DFT results

U$_{2}$Co$_{2}$Sn intermetallic [P4/mbm]
functional: r²SCAN
tin 5s occupation number per atom: 1.2
Sn 5s-band center vs. E$_{F}$ (occupied states): -7.96 eV
tin 5p occupation number per atom: 2.5
Sn 5p-band center vs. E$_{F}$ (occupied states): -3.06 eV

C₂H₄AlCl₄Cu [Pna2₁]
functional: r2SCAN+rVV10
copper 3d occupation number per atom: 9.7
Cu 3d-band center vs. VBM (occupied states): -0.59 eV
aluminum 3p occupation number per atom: 1.5
carbon 2p occupation number per atom: 3.3
hydrogen 1s occupation number per atom: 0.7
H 1s-band center vs. VBM (occupied states): -5.75 eV

TiCrGe [I4/mmm]
functional: r²SCAN
germanium 4p occupation number per atom: 3.2
Ge 4p-band center vs. E$_{F}$ (occupied states): -3.40 eV

indium tungsten oxide (InWO$_{2}$) [C2/m]
functional: r2SCAN+U
indium 5s occupation number per atom: 1.0
In 5s-band center vs. E$_{F}$ (occupied states): -5.33 eV
indium 5p occupation number per atom: 1.4
In 5p-band center vs. E$_{F}$ (occupied states): -3.66 eV
tungsten 5d occupation number per atom: 4.0
W 5d-band center vs. E$_{F}$ (occupied states): -3.23 eV

SrZn$_{2}$InAl intermetallic [I4mm]
functional: r²SCAN
zinc 3d occupation number per atom: 10
Zn 3d-band center vs. E$_{F}$ (occupied states): -7.44 eV
indium 5s occupation number per atom: 1.5
In 5s-band center vs. E$_{F}$ (occupied states): -5.69 eV
indium 5p occupation number per atom: 3.1
In 5p-band center vs. E$_{F}$ (occupied states): -2.21 eV

CoNSe [C2/m]
functional: r2SCAN+rVV10
cobalt 3d occupation number per atom: 7.7
Co 3d-band center vs. E$_{F}$ (occupied states): -2.55 eV
nitrogen 2p occupation number per atom: 3.0
N 2p-band center vs. E$_{F}$ (occupied states): -7.14 eV
selenium 4p occupation number per atom: 4.5
Se 4p-band center vs. E$_{F}$ (occupied states): -3.94 eV

olshanskyite (Ca$_{2}$[B$_{3}$O$_{3}$(OH)$_{6}$](OH)·3H$_{2}$O)
functional: r²SCAN
hydrogen 1s occupation number per atom: 0.4
H 1s-band center vs. VBM (occupied states): -6.31 eV
boron 2p occupation number per atom: 1.1
B 2p-band center vs. VBM (occupied states): -5.13 eV
oxygen 2p occupation number per atom: 5.0
O 2p-band center vs. VBM (occupied states): -2.97 eV

La$_{4}$YGa$_{5}$ intermetallic [P4/mmm]
functional: r²SCAN
lanthanum 5d occupation number per atom: 2.2
La 5d-band center vs. E$_{F}$ (occupied states): -1.91 eV
lanthanum 4f occupation number per atom: 0.2
La 4f-band center vs. E$_{F}$ (occupied states): -1.02 eV
yttrium 4d occupation number per atom: 2.0
Y 4d-band center vs. E$_{F}$ (occupied states): -2.17 eV

PdRb$_{4}$As$_{2}$S$_{8}$ [P$\bar{1}$]
functional: r2SCAN+rVV10
arsenic 4p occupation number per atom: 2.7
sulfur 3p occupation number per atom: 4.7
S 3p-band center vs. VBM (occupied states): -2.00 eV

BaRuZn2Ge [P4/mmm]
functional: r²SCAN
barium 5p occupation number per atom: 6.0
Ba 5p-band center vs. E$_{F}$ (occupied states): -14.15 eV
ruthenium 4d occupation number per atom: 7.9
Ru 4d-band center vs. E$_{F}$ (occupied states): -2.57 eV
zinc 3d occupation number per atom: 10
Zn 3d-band center vs. E$_{F}$ (occupied states): -7.25 eV

Sr$_{2}$MgZn$_{3}$Al$_{4}$ intermetallic [P$\bar{4}$m2]
functional: r²SCAN
zinc 3d occupation number per atom: 9.9
Zn 3d-band center vs. E$_{F}$ (occupied states): -7.37 eV
aluminum 3p occupation number per atom: 3.1
Al 3p-band center vs. E$_{F}$ (occupied states): -2.15 eV

Cs4NaNp3O12 [I4/mmm]
functional: r2SCAN+U
cesium 5p occupation number per atom: 5.9
Cs 5p-band center vs. VBM (occupied states): -6.18 eV
neptunium 6d occupation number per atom: 1.7
Np 6d-band center vs. VBM (occupied states): -3.20 eV
neptunium 5f occupation number per atom: 3.6
Np 5f-band center vs. VBM (occupied states): -1.63 eV

AgSb$_{2}$As [P4mm]
functional: r²SCAN
arsenic 4s occupation number per atom: 1.8
As 4s-band center vs. E$_{F}$ (occupied states): -10.82 eV
arsenic 4p occupation number per atom: 3.5
As 4p-band center vs. E$_{F}$ (occupied states): -3.41 eV

Y$_{2}$Ni$_{3}$ intermetallic [Cmce]
functional: r²SCAN
yttrium 4d occupation number per atom: 2.2
Y 4d-band center vs. E$_{F}$ (occupied states): -2.31 eV
nickel 3d occupation number per atom: 8.9
Ni 3d-band center vs. E$_{F}$ (occupied states): -1.93 eV

SrAg2SnGe [I4mm]
functional: r²SCAN
silver 4d occupation number per atom: 9.8
Ag 4d-band center vs. E$_{F}$ (occupied states): -5.00 eV
tin 5s occupation number per atom: 1.6
Sn 5s-band center vs. E$_{F}$ (occupied states): -7.47 eV
tin 5p occupation number per atom: 3.3
Sn 5p-band center vs. E$_{F}$ (occupied states): -2.47 eV

BiAl2BO6 [C2/c]
functional: r²SCAN
boron 2p occupation number per atom: 1.0
B 2p-band center vs. VBM (occupied states): -5.47 eV
oxygen 2p occupation number per atom: 5.1
O 2p-band center vs. VBM (occupied states): -2.77 eV